DFT results

ZrAl (Cmcm), interstitial Al by DFT-r2SCAN (remark: not checked against measurements) => effective defect formation energy in the stoichiometric compound at 300 °C 2.68 eV
reaction SiH3OC(CH3)(CHC(CH3)(O))* → SiH2OC(CH3)(CHC(CH3)(O))* + H* on Sc/Si-terminated ScSi(010) (axes c < a < b) by RPBE//rev-vdW-DF2 (remark: it probably has a faster way to split) => Ea,app (from the gas-phase reactant) -1.20 eV
unsupported 7-cation-layer slab model of the (10-10) surface of α-Ga2O3 (corundum, R-3c), indexed on a 5.0 × 5.0 × 13.4 Å cell, bare by r2SCAN+rVV10 (remark: not checked against measurements) => out-of-plane distance between metal-ion layers 1 and 2, numbered from each free surface and averaged over the two 1.196 Å, out-of-plane distance between metal-ion layers 2 and 3, numbered from each free surface and averaged over the two 1.606 Å, out-of-plane distance between metal-ion layers 3 and 4, numbered from each free surface and averaged over the two 1.412 Å
Ru(0001) surface with a 1/4 ML p(2×2) oxygen adlayer in hcp hollow sites, Ru atom (bonded to 7 C, and to 3 Ru of the surface) of intact adsorbed tricarbonyl(1,3-cyclohexadiene)ruthenium, coverage 0.99 per nm² by PBEsol ΔSCF on r2SCAN+rVV10 geometries (remark: its lab check passed, but had no case like this; less sure for a transition metal in a compound) => Fermi-referenced Ru 3d5/2 XPS binding energy calibrated to a single measured peak 280.61 eV, XPS chemical shift of Ru 3d5/2 from the substrate component 0.61 eV
(2×1)-reconstructed Si(100) surface with each dimer atom capped by a single H, etch step (*Si)2(*SiH)SiCl + HF(g) → (*Si)2SiClF + *SiH2 (HF breaking the Si-Si dimer bond), 1.18 nm² cell by transition-state theory on HSE06-D3(BJ)//r2SCAN+rVV10 (remark: r2SCAN+rVV10 missed its lab check on barriers) => log10(r/s⁻¹) for barrier crossing per vacant site from the gas at 1 Torr and 25 °C -20.7, log10(r/s⁻¹) for barrier crossing per vacant site from the gas at 1 Torr and 250 °C -10.5, log10(r/s⁻¹) for barrier crossing per vacant site from the gas at 1 Torr and 600 °C -4.9, log base 10 of the per-second reaction rate constant of the adsorbed species at 25 °C -15.6, log base 10 of the per-second reaction rate constant of the adsorbed species at 250 °C -3.5, log base 10 of the per-second reaction rate constant of the adsorbed species at 600 °C 2.9
clean Rh(111) surface, surface Rh atom (bonded to 9 Rh, and to Co of the adsorbate; level with the adsorbate-free surface's top heavy atom) beside reacted Co(CO)3(NO) (split into C2CoNO3 (on Rh) and CO (on Rh)), coverage 1.01 per nm² by r2SCAN+rVV10 (remark: other products may be lower) => shortest Rh–Rh bond 2.63 Å, longest Rh-Rh bond distance 2.75 Å, d(Rh–Co_ads) 2.46 Å
gaseous SiMe(OH)2⁻, singlet, anion of: dihydroxo(methyl)silicon by ωB97X-D3(BJ) => Hirshfeld atomic charge of Si -0.15 e, net Hirshfeld charge on the Me ligand -0.27 e, net charge of each hydroxo group from Hirshfeld population analysis -0.29 e
TiI4 adsorbed on Si-terminated C54-TiSi2(111) precovered with 17.6 Ti per nm², 1.36 nm² cell by rev-vdW-DF2 (remark: an adsorbed state may be short-lived; it may split as it lands) => nearest-neighbor distance from adsorbate Ti to surface Ti 2.69 Å, shortest I–Ti bond length between adsorbate and surface 2.73 Å, length of the longest Ti-I bond within the adsorbed species 3.02 Å
gas-phase reaction AlCl3(CO) → AlCl3 + CO by a collision-limit estimate on ωB97M-V//PBE0-D3(BJ) (remark: not checked against measurements; at the collision or kT/h limit) => log10 of the upper-bound first-order rate constant (s⁻¹) in the high-pressure limit at 400 °C 13.1
strained Si(001)-2x1:Cl (+1.5% in-plane, negative for compression), reaction Ge (second layer) + Si (top layer) → Ge (top layer) + Si (second layer) (direct exchange between the top two layers; the two bonded atoms swap places directly, with no adatom or vacancy to help), 2.44 nm² cell by transition-state theory on HSE06-D3(BJ)//r2SCAN+rVV10 (remark: not checked against measurements) => log₁₀ of the first-order rate constant for barrier crossing at 400 °C, in s⁻¹ -12.0, log₁₀ of the first-order rate constant for barrier crossing at 600 °C, in s⁻¹ -6.1, log₁₀ of the first-order rate constant for barrier crossing at 800 °C, in s⁻¹ -2.4, log₁₀ of the first-order rate constant for barrier crossing at 1000 °C, in s⁻¹ 0.2
non-crystalline In-Ga oxide of metal composition In:Ga = 2:1, Ga atom (bonded to 4 O at 1.84 to 1.91 Å), defect-free, quenched sample 1 by r2SCAN with semicore states (remark: such values missed their lab check; a learned potential made the glass) => ⁷¹Ga quadrupolar coupling constant C_Q 20.2 MHz
amorphous InGaZnO_x (In/Ga/Zn molar ratio 1/1/4), Ga atom (neighbours O at 1.84, 1.84 and 1.84 Å; H at 1.65 Å; nearest metal Zn at 3.09 Å; 1.65 Å from the defect) at an O vacancy holding one H (charge -1; as H on metal; the missing O was bonded to 2 Ga and 1 Zn; nearest metals Ga at 1.8 Å, Zn at 1.9 Å, Ga at 2.7 Å, Ga at 3.1 Å and Ga at 3.4 Å) by HSE06 ΔSCF on r2SCAN geometries (remark: not checked against measurements; a learned potential made the glass; it may ionize in a larger cell; metals trap two of the electrons, and in HSE06 such forms are almost never as stable as charge +1; without the cell's charged background, about 0.2 eV higher per unit of positive charge) => Ga 2p core-level binding energy shift relative to the Ga average in the defect-free film -0.13 eV
a-HfO2 with a surface OH coverage of 6.7 per nm², HfCl4 adsorbed on a full inhibitor layer of aniline (bound by aniline + OH* → C6H6N* + H2O; 4.2 per nm²), 1.19 nm² cell by r2SCAN+rVV10 (remark: one patch of a glass that a learned potential made) => nearest-neighbour distance from the molecule's Hf to inhibitor C 2.75 Å, h(Hf) of the precursor above the uppermost heavy atom of the unperturbed layer 0.4 Å, net Bader charge of the adsorbed molecule -0.09 e
gas-phase dissociative electron attachment e⁻ + Ir(thd)(CO)2 → Ir(thd)(CO)⁻ + CO, thd: 2,2,6,6-tetramethyl-3,5-heptanedionato by PBE0-D3(BJ)//ωB97X-D3(BJ) (remark: not checked against measurements) => 0 K thermochemical limit for the reaction 1.50 eV
a free-standing (100) film of 6 cation layers cut from antipolar orthorhombic (Pbca) ZrO2, indexed on a 10.1 × 5.3 × 5.1 Å cell, with 1 × (O added as a peroxide) on each face per 27 Å² cell by r2SCAN+rVV10 (remark: not checked against measurements) => size of the in-plane polar shift between the cation and anion sublattices in the middle of the film 0.065 Å, size of the out-of-plane polar shift between the cation and anion sublattices in the middle of the film 0.000 Å
gas-phase reaction B(iBu)Cl2 → BCl2 + iBu by ωB97M(2)//PBE0-D3(BJ) (remark: not checked against measurements) => ΔH_diss(298 K) of the bond 440.1 kJ mol⁻¹